GGA-PBEsol run on SrCu3O4 (Cmmm) finished: mean density of states in a window of roughly ±0.2 eV centred on EF = 0.318 states/eV per atom, spin polarisation of the electronic states near the Fermi level = 0.77 %, largest single-site spin moment (m_max) = 0.171 μB
PBEsol+D3(BJ) run on BAl4SbAs4 (Imm2), at 6 GPa finished: calculated lowest direct band-gap energy E_dir = 0.948 eV
GGA-PBEsol run on Al2PAs (I-42d) finished: lowest zone-centre optic mode frequency (negative when imaginary) = 105.6 cm⁻¹, average high-frequency dielectric constant = 8.927, static refractive index n(0) averaged over directions = 2.988
PET-OMAD-S (machine-learned potential) run on CaAl2As2 (R-3m) finished: lowest zone-centre optic mode frequency (negative when imaginary) = 91.09 cm⁻¹, directionally averaged lattice thermal conductivity κL at 300 K = 10.38 W/m·K, κL (⊥ c, 300 K) = 11.01 W/m·K, lattice thermal conductivity κL along c at 300 K = 9.098 W/m·K, direction-averaged lattice contribution to the thermal conductivity at 300 K with every element isotopically pure = 10.41 W/m·K
r²SCAN run on Ba2LaBiO6 (Fm-3m) finished: V/N = 17.3 Å³ per atom
GGA-PBEsol run on AlB2P3 (P3m1) (remark: without LO-TO splitting) finished: maximum zone-center phonon frequency (no LO-TO splitting) = 747 cm⁻¹
vdW-DF2 run on BeZnSnPbBi4 (I-4) finished: formation energy per atom = 0.12 eV atom⁻¹
r²SCAN+SOC run on TaNb4Mo (Cmmm), +2% uniaxial strain along [100] finished: mean density of states in a window of roughly ±0.2 eV centred on EF = 1.174 states/eV per atom
HLE16 run on NaAgSe (P63/mmc) finished: calculated lowest direct band-gap energy E_dir = 1.270 eV
r²SCAN run on ScLiO2 (P63/mmc) finished: V/N = 12.5 Å³ per atom
r²SCAN run on MgCdCa2O4 (R3m) finished: V/N = 15.9 Å³ per atom
r²SCAN run on germanium disulphide (GeS2) (I-42d), +1.2% uniaxial strain along [110] finished: lowest zone-centre optic mode frequency (negative when imaginary) = 99.67 cm⁻¹
r²SCAN run on Rb2KInBr4 (P2/m), +1% uniaxial strain along [001] (remark: without LO-TO splitting) finished: maximum zone-center phonon frequency (no LO-TO splitting) = 119 cm⁻¹
sX-LDA run on RbKPdC2 (P3m1) finished: calculated lowest direct band-gap energy E_dir = 2.620 eV
DD-RSH-CAM+SOC run on silver sesquioxide (Ag2O3) (Fdd2), +3% uniaxial strain along [001], other dimensions held finished: calculated lowest direct band-gap energy E_dir = 2.502 eV
HSE run on Sn2Si3Ge3 (Pm), +1% uniaxial strain along [001] finished: calculated lowest direct band-gap energy E_dir = 0.515 eV
SevenNet-l3i5+D3(BJ) (machine-learned potential) run on Te2SbAsI2 (Pm) finished: V/N = 33.6 Å³ per atom
LDA run on V4As2CN (P-3m1) finished: mean density of states in a window of roughly ±0.2 eV centred on EF = 0.694 states/eV per atom
PBEsol+DMFT run on Heusler MnCo2Ge, -4.5% biaxial strain in the (001) plane, other dimensions held finished: maximum dynamically screened moment of a d shell in the paramagnetic state = 3.178 μB, largest instantaneous d-shell moment m_inst = 3.399 μB
HSE run on Be2PbZnTe4 (P3m1) (remark: without LO-TO splitting) finished: maximum zone-center phonon frequency (no LO-TO splitting) = 433 cm⁻¹
r²SCAN+rVV10 run on FeGa (P6/mmm) finished: mean density of states in a window of roughly ±0.2 eV centred on EF = 0.441 states/eV per atom, spin polarisation of the electronic states near the Fermi level = -36.38 %, largest single-site spin moment (m_max) = 2.240 μB
EAM (force field) run on NiAg4 (I4/m) finished: G_Hill = 36.38 GPa, aggregate Young's modulus Y (VRH) = 98.80 GPa, C11 = 153.6 GPa, C12 = 86.63 GPa, C13 = 105.6 GPa, C33 = 141.8 GPa
GGA-PBEsol run on MgGe3S2Se2 (R-3m) (remark: doubtful) finished: effective mass of electrons = 0.19 m_0
HSE run on SnGe3Se3Te (Pm), -2.4% biaxial strain in the (001) plane finished: calculated band gap = 0.50 eV